First-principles data

r2SCAN meta-GGA predicts that Be8PbSn7As12P4(-121) surface (P1) (remark: may be polar) has a surface energy γ of 0.90 J m⁻².